DFT results

Crystal & System & Theory & Remark & Intensity-weighted average harmonic wavenumber [cm-1] \\
\hline
SiO2(101) (α-cristobalite) terminated by 2.4 OH and 2.4 trimethylsilyloxy groups per nm² & band of the rock of CH3 bonded to Si (mixed with the antisymmetric Si-C stretch of CH3 bonded to Si; motion of the slab's own bonds; the 2nd highest in wavenumber of 3 such; 6 modes per cell) at the reacting site after the step O-H* + SiMe3(NMe2) → O-SiMe3* + HNMe2, 1.6 nm² cell & rev-vdW-DF2 & such values missed their lab check in r2SCAN+rVV10; one of several forms of this termination; the product may have lower forms; less sure, as it couples to atoms that were held & 765 \\